Calculated properties

Mo5Ir4Ni (P4/mmm), (110) surface, 7.7 Å film
functional: HSE06
calculated E_g: 0.0 eV